DFT results

rock-salt LuBi (Fm-3m) (-1.5% uniaxial strain along [001], other dimensions held) was studied in PET-OMAD-S (machine-learned potential) (remark: without LO-TO splitting), where its top zone-centre optical mode equals 110 cm^-1. cubic AlHf7N2 (Fm-3m, cubic) was studied in PET-MAD-S 1.6 (machine-learned potential) (remark: without LO-TO splitting), where its top zone-centre optical mode equals 560 cm^-1. Within DFT-PBEsol, LuPo (P63/mmc) (remark: without LO-TO splitting) is found to have a top zone-centre optical mode of 129 cm^-1. CoCu4Ti7 (Cmm2) was studied in MACE-MPA-0 (machine-learned potential) (remark: without LO-TO splitting), where its top zone-centre optical mode equals 279 cm^-1. Within DFT-PBEsol, orthorhombic SnIn2Rh6Ti3 (Immm, orthorhombic) (remark: without LO-TO splitting) is found to have a top zone-centre optical mode of 247 cm^-1. Within WC, cubic InCd3 (Pm-3m, cubic) (biaxially strained by +1.6% in the (001) plane) (remark: without LO-TO splitting) is found to have a top zone-centre optical mode of 129 cm^-1. trigonal VCaAsO6 (P312, trigonal) was studied in PET-MAD-S 1.6 (machine-learned potential) (remark: without LO-TO splitting), where its top zone-centre optical mode equals 727 cm^-1. orthorhombic GaFeMn14 (Amm2, orthorhombic) was studied in SevenNet-0 (machine-learned potential) (remark: without LO-TO splitting), where its top zone-centre optical mode equals 310 cm^-1.